[rVV10] C3IN (space group #11): volume = 21 Å³ per atom
[HSE06] Na2LiSb (space group #216): volume = 23 Å³ per atom
[HSE06] Cs2KLuCl6 (space group Fm-3m): volume = 35 Å³ per atom
[r²SCAN+SOC] CsRb2TlCl6 (space group R3): volume = 37 Å³ per atom